When AtBr2Cl (Cmc21) is calculated with r2SCAN+D3(BJ) (remark: doubtful: it relaxed to a cell whose proportions differ from the given one's by over 8%), the ε_s is 10.7.

When francium astatide (Pm-3m) is calculated with DFT (PBEsol), the ε_s is 8.2.

When Ag2Al2S3Te (C2) is calculated with DFT (PBEsol), the ε_s is 9.3.

When lithium iodide (P63mc) is calculated with DFT (PBEsol), the ε_s is 5.0. As measured, LiI (Fm-3m) has a static permittivity of 16.85.

When K4Mg4As2BiSb (I4mm) is calculated with DFT (PBEsol) (remark: doubtful), the ε_s is 13.2.

We ran DFT (PBEsol) on La3ScO6 (R3) and found that its ε_s is 23.5.

We ran GAM on Zr4Rh4SbAs3 (P-43m) (remark: doubtful) and found that its ε_s is 23.7.

We ran DFT (PBEsol) on CsNa2TaSe3S (Cm) and found that its ε_s is 8.2.

When strontium nitride hydride (P-3m1) is calculated with DFT (PBEsol) (remark: doubtful), the ε_s is 15.3.

We ran DFT (PBEsol) on Sc2InGaO6 (R-3) and found that its ε_s is 14.2.

When ordered Mg0.5Hg0.5Te (I-42d) is calculated with N12 (remark: doubtful), the ε_s is 14.1.

We ran DFT (PBEsol) on Sr3SSe2 (Immm) and found that its ε_s is 11.7.